CaMgSi2O6 glass, reaction Ca-O + H2O → Ca-OH + H-O of one molecule with one Ca-O bond, at one 2.56 Å bond picked as typical, with the attacked Ca bonded to 7 O, and the leaving O to 1 Si, 1 Mg and 2 Ca at angles of 92°, 93° and 96° to the bond by PBE0-D3(BJ) on r2SCAN+rVV10 geometries (remark: a learned potential made the glass) -> calculated gap of the cell at Γ (before the molecule comes) 6.59 eV
Si2N2O glass, reaction Si-O + HF → Si-F + H-O of one molecule with one Si-O bond, one bond chosen for a low TS, 1.63 Å long, coordination 3 O + 1 N at the attacked Si and 2 Si at the leaving O, angle at that O 122° by PBE0-D3(BJ) on r2SCAN+rVV10 geometries (remark: a learned potential made the glass; the attacked bond doesn't fully break) -> calculated gap of the cell at Γ (at the transition state) 5.90 eV, calculated gap of the cell at Γ (in the product) 5.88 eV
amorphous Si36N22C28H54 (SiCN:H, [H] = 39 at.%), reaction Si-N + HCl → Si-Cl + H-N of one molecule with one Si-N bond, a single 1.77 Å bond taken as typical, Si under attack has 1 Si–N and 3 Si–C bonds, leaving N bridges 3 Si with angles of 113° and 119° to the attacked bond by r2SCAN+rVV10 (remark: the glass is a bond-switching model) -> calculated gap of the cell at Γ (before the molecule comes) 3.94 eV, calculated gap of the cell at Γ (with the molecule beside it, before it reacts) 3.93 eV, calculated gap of the cell at Γ (in the product) 3.78 eV
amorphous C96H54 (a-C:H, [H] = 36 at.%), reaction C=C + HF → C(F)-CH of one molecule with one C=C bond, at one 1.35 Å bond picked for a low transition state, with the attacked C bonded to 3 C, and the double bond's other C to 3 C at angles of 109° and 115° to the bond by PBE0-D3(BJ) on r2SCAN+rVV10 geometries (remark: the glass is a bond-switching model) -> calculated gap of the cell at Γ (before the molecule comes) 3.52 eV, calculated gap of the cell at Γ (with the molecule beside it, before it reacts) 3.50 eV, calculated gap of the cell at Γ (at the transition state) 2.17 eV, calculated gap of the cell at Γ (in the product) 3.55 eV
organosilicate glass (SiCOH) with 25% of its bridges as Si-CH2-Si (Si32C16O48H32 model), reaction Si-O + HCl → Si-Cl + H-O of one molecule with one Si-O bond, one representative site, d(Si–O) = 1.62 Å, ∠Si–O–Si = 142°, attacked Si bound to 3 O + 1 C, leaving O to 2 Si by r2SCAN+rVV10 (remark: the glass is a bond-switching model) -> calculated gap of the cell at Γ (before the molecule comes) 5.35 eV, calculated gap of the cell at Γ (with the molecule beside it, before it reacts) 5.34 eV
AlN glass, reaction Al-N + NH3 → Al-NH2 + H-N of one molecule with one Al-N bond, attack at the Al of one AlN4 unit, on a typical 1.84 Å bond whose leaving N is shared by 4 Al at 85°, 126° and 129° to it by PBE0-D3(BJ) on r2SCAN+rVV10 geometries (remark: a learned potential made the glass; the attacked bond doesn't fully break) -> calculated gap of the cell at Γ (at the transition state) 4.58 eV, calculated gap of the cell at Γ (in the product) 4.59 eV
amorphous SiO_x (x = 1.75) in a supercell of composition Si40O70, reaction Si-Si + HF → Si-F + H-Si of one molecule with one Si-Si bond, reaction at one typical bond 2.38 Å long, with 3 O and 1 Si around the attacked silicon and 3 O and 1 Si around the outgoing one, whose remaining bonds lie 109°, 110° and 117° from the reacting bond by r2SCAN+rVV10 (remark: the glass is a bond-switching model) -> calculated gap of the cell at Γ (before the molecule comes) 4.66 eV, calculated gap of the cell at Γ (with the molecule beside it, before it reacts) 4.66 eV, calculated gap of the cell at Γ (at the transition state) 4.68 eV, calculated gap of the cell at Γ (in the product) 4.78 eV
amorphous SiO2 (low density), reaction Si-O + HF → Si-F + H-O of one molecule with one Si-O bond, scission of a representative 1.61 Å bond, with 4 O around the attacked silicon and 2 Si subtending 146° at the leaving oxygen by r2SCAN+rVV10 (remark: the glass is a bond-switching model; the attacked bond doesn't fully break) -> calculated gap of the cell at Γ (at the transition state) 6.32 eV, calculated gap of the cell at Γ (in the product) 6.19 eV
amorphous Y2Si2O7, reaction Y-O + HF → Y-F + H-O of one molecule with one Y-O bond, at one 2.44 Å bond picked as typical, with the attacked Y bonded to 7 O, and the leaving O to 1 Si and 2 Y at angles of 102° and 136° to the bond by PBE0-D3(BJ) on r2SCAN+rVV10 geometries (remark: a learned potential made the glass; the molecule falls apart with no barrier) -> calculated gap of the cell at Γ (in the product) 6.70 eV
hydrogenated amorphous silicon nitride (SiN:H) with 20% H (modelled as Si44N62H26), reaction Si-H + H2S → Si-SH + H2 of one molecule with one Si-H bond, at one 1.48 Å bond picked as typical, with the attacked Si bonded to 1 H and 3 N, and the leaving H to 1 Si by PBE0-D3(BJ) on r2SCAN+rVV10 geometries (remark: the glass is a bond-switching model) -> calculated gap of the cell at Γ (before the molecule comes) 6.19 eV, calculated gap of the cell at Γ (with the molecule beside it, before it reacts) 6.09 eV, calculated gap of the cell at Γ (at the transition state) 5.84 eV, calculated gap of the cell at Γ (in the product) 6.10 eV
Al2O3 glass, reaction Al-O + HCl → Al-Cl + H-O of one molecule with one Al-O bond, for cleavage of one 1.77 Å bond selected for a low transition-state energy, where the attacked Al has 4 O neighbors and the departing O has 3 Al neighbors, with angles of 91° and 138° to the bond at that O by r2SCAN+rVV10 (remark: a learned potential made the glass) -> calculated gap of the cell at Γ (before the molecule comes) 4.31 eV, calculated gap of the cell at Γ (with the molecule beside it, before it reacts) 4.39 eV
amorphous Si:H at 10 at.% H concentration (cell composition H12Si108), reaction Si-Si + H2O → Si-OH + H-Si of one molecule with one Si-Si bond, at one 2.45 Å bond picked for a low transition state, with the attacked Si bonded to 1 H and 3 Si, and the leaving Si to 4 Si at angles of 109°, 119° and 122° to the bond by PBE0-D3(BJ) on r2SCAN+rVV10 geometries (remark: a learned potential made the glass) -> calculated gap of the cell at Γ (before the molecule comes) 2.33 eV, calculated gap of the cell at Γ (with the molecule beside it, before it reacts) 2.31 eV, calculated gap of the cell at Γ (at the transition state) 2.09 eV, calculated gap of the cell at Γ (in the product) 2.33 eV
Ta3N5 glass, reaction Ta-N + H2O → Ta-OH + H-N of one molecule with one Ta-N bond, local geometry of one site picked for low-energy transition and final states: 1.93 Å bond from the attacked Ta (6 N ligands) to the leaving N (bound to 2 Ta, 145° apart) by PBE0-D3(BJ) on r2SCAN+rVV10 geometries (remark: a learned potential made the glass) -> calculated gap of the cell at Γ (before the molecule comes) 3.08 eV, calculated gap of the cell at Γ (with the molecule beside it, before it reacts) 3.09 eV
organosilicate glass (SiCOH) with one methyl group to three Si (modelled as Si30C10O55H30), reaction Si-CH3 + NH3 → Si-NH2 + CH4 of one molecule with one Si-CH3 bond, at one 1.83 Å bond picked as typical, with the attacked Si bonded to 3 O and 1 C, and the leaving C to 3 H and 1 Si at angles of 108°, 112° and 113° to the bond by PBE0-D3(BJ) on r2SCAN+rVV10 geometries (remark: the glass is a bond-switching model) -> calculated gap of the cell at Γ (before the molecule comes) 7.95 eV, calculated gap of the cell at Γ (with the molecule beside it, before it reacts) 6.83 eV, calculated gap of the cell at Γ (at the transition state) 6.34 eV, calculated gap of the cell at Γ (in the product) 7.04 eV
Si3N4 glass, reaction Si-N + NH3 → Si-NH2 + H-N of one molecule with one Si-N bond, attack on Si bonded to 4 N, cleaving one typical 1.84 Å bond to N that links 3 Si, at 102° and 118° to that bond by PBE0-D3(BJ) on r2SCAN+rVV10 geometries (remark: a learned potential made the glass) -> calculated gap of the cell at Γ (before the molecule comes) 5.20 eV, calculated gap of the cell at Γ (in the product) 4.99 eV
amorphous ZrO2, reaction Zr-O + NH3 → Zr-NH2 + H-O of one molecule with one Zr-O bond, at one 2.05 Å bond picked as typical, with the attacked Zr bonded to 7 O, and the leaving O to 3 Zr at angles of 98° and 140° to the bond by PBE0-D3(BJ) on r2SCAN+rVV10 geometries (remark: a learned potential made the glass; the attacked bond doesn't fully break) -> calculated gap of the cell at Γ (at the transition state) 5.49 eV, calculated gap of the cell at Γ (in the product) 5.49 eV
porous organosilicate glass (SiCOH) with a CH3:Si ratio of 2:3 (Si27C18O45H54 model), reaction Si-CH3 + HCl → Si-Cl + CH4 of one molecule with one Si-CH3 bond, one representative site, d(Si–C) = 1.83 Å, attacked Si bound to 3 O + 1 C, leaving C to 3 H + 1 Si, ∠Si–C–X = 110°, 111°, 111° by PBE0-D3(BJ) on r2SCAN+rVV10 geometries (remark: the glass is a bond-switching model) -> calculated gap of the cell at Γ (before the molecule comes) 7.77 eV, calculated gap of the cell at Γ (with the molecule beside it, before it reacts) 7.83 eV, calculated gap of the cell at Γ (at the transition state) 6.34 eV, calculated gap of the cell at Γ (in the product) 7.72 eV
MgSiO3 glass, reaction Si-O + HF → Si-F + H-O of one molecule with one Si-O bond, for one 1.65 Å Si–O bond chosen for a low-energy transition state, attacked Si bonded to 4 O, leaving O bonded to 1 Si and 2 Mg at 93° and 113° to that bond by PBE0-D3(BJ) on r2SCAN+rVV10 geometries (remark: a learned potential made the glass; the molecule splits at another bond first) -> calculated gap of the cell at Γ (in the product) 6.48 eV
amorphous LaAlO3, reaction La-O + NH3 → La-NH2 + H-O of one molecule with one La-O bond, at one 2.37 Å bond picked for a low product, with the attacked La bonded to 6 O, and the leaving O to 4 La at angles of 96°, 115° and 138° to the bond by r2SCAN+rVV10 (remark: a learned potential made the glass) -> calculated gap of the cell at Γ (before the molecule comes) 4.15 eV, calculated gap of the cell at Γ (with the molecule beside it, before it reacts) 4.17 eV
a-SiC:H (42 at.% H, Si40C44H60), reaction Si-CH3 + HCl → Si-Cl + CH4 of one molecule with one Si-CH3 bond, at one 1.89 Å bond picked for a low product, with the attacked Si bonded to 4 C, and the leaving C to 3 H and 1 Si at angles of 104°, 109° and 122° to the bond by PBE0-D3(BJ) on r2SCAN+rVV10 geometries (remark: the glass is a bond-switching model) -> calculated gap of the cell at Γ (before the molecule comes) 4.32 eV, calculated gap of the cell at Γ (with the molecule beside it, before it reacts) 4.34 eV, calculated gap of the cell at Γ (in the product) 4.33 eV
amorphous Si28B24N54C8H10 cell representing SiBCN with 8 at.% H, reaction Si-C + H2O → Si-OH + H-C of one molecule with one Si-C bond, attack on Si bonded to 3 N and 1 C, cleaving one 1.93 Å bond to C that carries 2 B and 2 Si, at 95°, 112° and 129° to that bond, site chosen for low TS energy by PBE0-D3(BJ) on r2SCAN+rVV10 geometries (remark: the glass is a bond-switching model; this glass's gap and easiest reactions may be those of defects) -> calculated gap of the cell at Γ (before the molecule comes) 4.30 eV, calculated gap of the cell at Γ (with the molecule beside it, before it reacts) 4.26 eV, calculated gap of the cell at Γ (in the product) 4.30 eV
amorphous Al2SiO5, reaction Al-O + H2O → Al-OH + H-O of one molecule with one Al-O bond, at one 1.81 Å bond picked as typical, with the attacked Al bonded to 4 O, and the leaving O to 3 Al at angles of 110° and 115° to the bond by r2SCAN+rVV10 (remark: a learned potential made the glass; the attacked bond doesn't fully break) -> calculated gap of the cell at Γ (at the transition state) 4.51 eV, calculated gap of the cell at Γ (in the product) 4.71 eV
amorphous Si40O40N18C10H14 cell representing SiOCN with 11 at.% H, reaction Si-C + H2 → Si-H + H-C of one molecule with one Si-C bond, single site chosen for a low-energy product: bond length 1.98 Å, Si under attack with 3 O and 1 C neighbors, departing C with 2 H and 2 Si neighbors and angles to the bond of 101°, 102° and 140° by PBE0-D3(BJ) on r2SCAN+rVV10 geometries (remark: the glass is a bond-switching model) -> calculated gap of the cell at Γ (before the molecule comes) 6.46 eV, calculated gap of the cell at Γ (with the molecule beside it, before it reacts) 6.50 eV, calculated gap of the cell at Γ (at the transition state) 6.02 eV, calculated gap of the cell at Γ (in the product) 6.58 eV
amorphous SiO2 with one OH group per six Si atoms (Si36O75H6 model), reaction Si-O + HF → Si-F + H-O of one molecule with one Si-O bond, scission of a representative 1.62 Å bond, with 4 O around the attacked silicon and 2 Si subtending 131° at the leaving oxygen by PBE0-D3(BJ) on r2SCAN+rVV10 geometries (remark: the glass is a bond-switching model; the attacked bond doesn't fully break) -> calculated gap of the cell at Γ (at the transition state) 8.02 eV, calculated gap of the cell at Γ (in the product) 8.06 eV